Calculated properties

1. BeCdSi2Bi4 (space group I-4): DFT (PBEsol) near-Fermi-level density of states (DOS, window half-width ≈ 0.2 eV) 0.055 states/eV per atom, polycrystalline shear modulus in the Voigt-Reuss-Hill approximation 21.41 GPa, polycrystalline Young's modulus (Hill) 55.61 GPa, second-order elastic constant C11 64.96 GPa, second-order elastic constant C12 36.90 GPa, second-order elastic constant C13 36.32 GPa
2. ZnRuSr (space group P-6m2): AM05 near-Fermi-level density of states (DOS, window half-width ≈ 0.2 eV) 0.812 states/eV per atom, average v_F 3.356 10⁵ m/s
3. InGa2P2As (space group I-4m2), +1.2% biaxial strain in the (001) plane: DFT (PBEsol) average volume per atom 22.9 Å^3/atom
4. IrTi2Si3 (space group P4/mmm): DFT (PBEsol) lowest optical-branch frequency at the BZ center (negative for an imaginary mode) 82.82 1/cm
5. Co2MnFe (space group P4/mmm): r2SCAN+rVV10 average volume per atom 11.4 Å^3/atom
6. NaLi2BiI6 (space group R3): DFT (PBEsol) total (electronic + ionic) dielectric constant 12.3
7. NbHfBN (space group R3m), in the unit cell of HfNbCN: hybrid DFT (HSE06) calculated band gap 0.00 eV
8. PbB2Se4 (space group I422): DFT (r2SCAN) a 7.534 Å, c-axis length 5.512 Å, theoretical density 5.782 g/cm3, average nearest-neighbor distance 2.232 Å, average distance d_avg from Se to the 2 nearest atoms 2.071 Å
9. MgCa3PSbI2 (space group Pm): DFT (PBEsol) bulk modulus 30 GPa
10. Al2B3N5 (space group I-4m2), +2% (100) biaxial strain: hybrid DFT (HSE06) calculated band gap 3.64 eV
11. CdMgSi2Sb4 (space group I-4): DFT (PBEsol) (remark: doubtful) total (electronic + ionic) dielectric constant 16.7
12. VCsSSe2 (space group P-1): rSCAN net magnetic moment μ 0.20 μ_B/atom